Simulation summary

crystal	space group	case	measured	method	remark	result
AlGa3O4	C2	-	-	DFT (LDA)	-	electron effective mass m* 0.32 mₑ
tetragonal Sc2RuIr	#123	-	-	DFT-r2SCAN	-	mass density 9.666 g cm⁻³; average nearest-neighbor distance ⟨d_NN⟩ 2.770 Å; a-axis length 3.203 Å; cell length c 6.418 Å; mean distance d_avg of the 8 nearest atoms from the Ir site 2.786 Å
Mn3Te4	R-3m	-	-	rVV10	-	E_f -0.03 eV per atom
tetragonal Na2ZnO2	#139	-	-	DFT-r2SCAN	-	electron effective mass m* 0.53 mₑ
tetragonal LaRuCoAs2	#119	constrained to the SrRuCoAs2 lattice	-	DFT-r2SCAN	-	average nearest-neighbor distance ⟨d_NN⟩ 2.562 Å; mean distance d_avg of the 16 nearest atoms from the La site 3.454 Å
ZnHgSeTe	P3m1	+3% biaxial strain in the (001) plane, other dimensions held	-	DFT-r2SCAN	without LO-TO splitting	ω_max(Γ) 204 cm^-1
NaAgLiRhH6	F-43m	-	-	DFT (LDA)	-	ε_∞ (isotropic average) 6.088; isotropically averaged refractive index n(λ → ∞) 2.467; n_e − n_o 0.000
Zr2Ru3In	P4/mmm	on the lattice of Ta2Ru3In	-	DFT-r2SCAN	-	ab-plane electron-phonon resistivity at room temperature 6.995 μΩ-cm; c-axis electron-phonon resistivity at room temperature 7.463 μΩ-cm; electron-phonon coupling constant λ 0.170; electron MFP at room temperature 23.40 nm
tetragonal indium orthoarsenate	#88	-	InAsO4 (phase not stated): formation enthalpy -233.8 kcal/mol (298 K)	MACE-MPA-0 (machine-learned potential)	-	E_f -1.51 eV per atom
rhombohedral Ta2AlC	#160	constrained to the Ta2InC lattice	unstrained Ta2AlC (211 MAX phase, P63/mmc): band gap 0 eV (a metal, no gap)	DFT-PBEsol	-	computed band gap 0.00 eV
trigonal Au2In2Sb	#164	-	-	DFT-HSE06	-	lowest q = 0 optical phonon frequency ν_opt (minus sign if imaginary) 49.04 cm^-1
trigonal VMoSe3Te	#156	-	-	rVV10	-	magnetization M 0.15 Bohr magnetons per atom
monoclinic Cs3Bi3Te2SSe3	#8	-	-	DFT-HSE06	without LO-TO splitting	ω_max(Γ) 226 cm^-1
BeHgZn2S4	R3m	+1.5% uniaxial strain along [1-100], other dimensions held	-	DFT-HSE06	-	computed direct band gap 1.995 eV
trigonal elemental selenium	#154	-	Se (trigonal selenium, P3121): highest zone-centre phonon 237 cm⁻¹ (single crystal, A1, Raman)	r2SCAN+D3(BJ)	without LO-TO splitting	ω_max(Γ) 277 cm^-1
orthorhombic InGaAl3As5	#44	-	-	DFT-PBEsol	-	volume 23.9 Å^3/atom
Zr8AgAuIn2	C2/m	+3% biaxial strain in the (001) plane	-	DFT-PBEsol	without LO-TO splitting	ω_max(Γ) 206 cm^-1
tetragonal LiBaSF	#129	-	-	DFT-r2SCAN	-	harmonic average of the effective mass of holes over crystal directions 1.162 mₑ
SnGeTe2	Pm	-	-	DFT-HSE06	doubtful: it includes the strain energy of another functional's geometry	mixing enthalpy with respect to P3m1 GeTe and P3m1 SnTe 7.413 meV/atom
trigonal Ga2Al4AsSb5	#156	-	-	Hartree-Fock	-	volume 29.2 Å^3/atom
cubic VRh2Ga	#225	-	-	MS-PBEl	-	magnetization M 0.48 Bohr magnetons per atom
rhombohedral Ga2SeS	#160	(0001) in-plane biaxial strain of -1%	-	r2SCAN+D3(BJ)	-	volume 22.6 Å^3/atom
orthorhombic Cd2SSe	#26	-	-	DFT-HSE06	-	computed band gap 1.83 eV
Ba2AuAs	R-3m	-	-	DFT-HSE06	doubtful: it includes the strain energy of another functional's geometry	total-energy difference E − E_Fm-3m 27.38 meV/atom